Calculated properties

Q: What does RPBE give for the CH4/IrO2(110) adsorption system with a bare substrate (molecularly adsorbed at 0.83 per nm²) (remark: the thin slab distorts)?
A: The d_min(H_ads-Ir_surf) is 1.94 Å.